bare (110)-oriented tantalum surface, surface Ta atom (bonded to 10 Ta, and to C of the adsorbate; level with the adsorbate-free surface's top heavy atom) beside the adsorbed product of the step Et* → CH2=CH2* + H* (earlier: Et is adsorbed alone), adsorbate coverage of 0.81 per nm²
functional: PBEsol ΔSCF on r²SCAN+rVV10 geometries
remark: the product may have lower forms
Ta 4f7/2 binding energy (referenced to the Fermi level, calibrated to one measured line): 21.96 eV
binding energy offset of the tantalum 4f7/2 photoemission peak from the substrate's own peak: 0.39 eV